Simulation summary

Within PBE, Hf4NiGa5 [P4/m] is found to have a unit-cell parameter a of 6.592 Å and a lattice parameter c of 4.002 Å. Eu10RuAu3 [P63/mmc] was studied in PBE+U, where its unit-cell parameter a equals 10.35 Å and its lattice parameter c equals 10.02 Å.